Simulation summary

HSE06 predicts that RbCuTe₂ (rubidium copper telluride) [No. 14] has a calculated Eg of 1.09 eV.